Calculated properties

[PET-OMat-S (machine-learned potential)] AlCoRuMo (#47): lowest optical phonon at the zone centre (negative if imaginary) = 82.79 cm⁻¹
[PET-OMat-S (machine-learned potential)] Ag8Ni (#139): lowest optical phonon at the zone centre (negative if imaginary) = 78.39 cm⁻¹
[PET-OMat-S (machine-learned potential)] VRuCoNi (Pmmm): lowest optical phonon at the zone centre (negative if imaginary) = 159.6 cm⁻¹
[SevenNet-0 (machine-learned potential)] GaNiNb6 (#200): lowest optical phonon at the zone centre (negative if imaginary) = 92.11 cm⁻¹
[PET-OMat-S (machine-learned potential)] Au6In2SnSb (Pmm2): lowest optical phonon at the zone centre (negative if imaginary) = -42.85 cm⁻¹
[SevenNet-l3i5 (machine-learned potential)] In2Co4Y2La (#12): lowest optical phonon at the zone centre (negative if imaginary) = 65.32 cm⁻¹
[PET-OMat-S+D3(BJ) (machine-learned potential)] RhTeBr (#12): lowest optical phonon at the zone centre (negative if imaginary) = 78.82 cm⁻¹
[DFT (PBEsol)] Ti3Te4 (#148): lowest optical phonon at the zone centre (negative if imaginary) = 55.63 cm⁻¹
[HSEsol] Mn6C (P-31m): lowest optical phonon at the zone centre (negative if imaginary) = 189.2 cm⁻¹
[r2SCAN meta-GGA] Al6CrHf (#123) (remark: doubtful): lowest optical phonon at the zone centre (negative if imaginary) = 135.0 cm⁻¹
[DFT (PBEsol)] AlAg2Ni3 (#12): lowest optical phonon at the zone centre (negative if imaginary) = 105.6 cm⁻¹
[DFT (PBEsol)] ordered Na0.5Li0.5NbTe2 (#164): lowest optical phonon at the zone centre (negative if imaginary) = 32.84 cm⁻¹
[MACE-MPA-0 (machine-learned potential)] Pd3Se (#63): lowest optical phonon at the zone centre (negative if imaginary) = 28.03 cm⁻¹
[PET-OMAD-S (machine-learned potential)] HgSrBaSi (#216): lowest optical phonon at the zone centre (negative if imaginary) = 54.45 cm⁻¹
[vdW-DF3-opt2] BiZrSc (#129): lowest optical phonon at the zone centre (negative if imaginary) = 61.60 cm⁻¹
[SevenNet-0+D3(BJ) (machine-learned potential)] C18H12ClN3O3 (#2): lowest optical phonon at the zone centre (negative if imaginary) = 27.92 cm⁻¹
[SevenNet-l3i5 (machine-learned potential)] Au4W (#139) (remark: doubtful: it relaxed to a cell whose proportions differ from the given one's by over 8%): lowest optical phonon at the zone centre (negative if imaginary) = 26.37 cm⁻¹
[PET-OMat-S (machine-learned potential)] InCu6Ba2 (#164): lowest optical phonon at the zone centre (negative if imaginary) = 60.00 cm⁻¹
[PET-OMat-S (machine-learned potential)] Mg4Ag2Au4InPb (P2/m): lowest optical phonon at the zone centre (negative if imaginary) = 34.97 cm⁻¹
[PET-OMAD-S (machine-learned potential)] Ti4SiC3 (#194): lowest optical phonon at the zone centre (negative if imaginary) = 76.77 cm⁻¹
[HSE06 hybrid DFT] TiZrSi (#189): lowest optical phonon at the zone centre (negative if imaginary) = 167.6 cm⁻¹
[rev-vdW-DF2] RhSeBr (#156): lowest optical phonon at the zone centre (negative if imaginary) = 127.6 cm⁻¹
[EAM (force field)] Pd7Ti (#187): lowest optical phonon at the zone centre (negative if imaginary) = 75.79 cm⁻¹
[r²SCAN+D3(BJ)] C4H4N6S2 (#15), under an applied pressure of 4 GPa: lowest optical phonon at the zone centre (negative if imaginary) = 61.67 cm⁻¹